Computed values

compound; system; functional; remark; result
the reaction Ru(acac)2(CO)2* + O* → Ru(CH3C(O)CHC(CH2)O)(acac)(CO)2* + OH* on Ru(10-15); acac: acetylacetonate; rev-vdW-DF2; this method puts whole depositions too far uphill; reaction energy (each species adsorbed separately) -1.80 eV
surface step CH3C(O)CC(CH3)O* + O* → CH3C(O)CC(CH2)O* + OH* on the (110) face of molybdenum; -; RPBE//rev-vdW-DF2; not checked against measurements; reaction energy (each species adsorbed separately) 1.11 eV
glassy SiO2; reaction Si-O + H2O → Si-OH + H-O of one molecule with one Si-O bond, single 1.63 Å bond picked for low TS energy, attacked Si 4-fold coordinated by O, leaving O 2-fold coordinated by Si, bond angle at that O 117°; r2SCAN+rVV10; "this method missed its lab check on reaction energies; a learned potential made the glass; the attacked bond doesn't fully break"; reaction energy (from the free gas and the empty glass, negative if favourable) -0.23 eV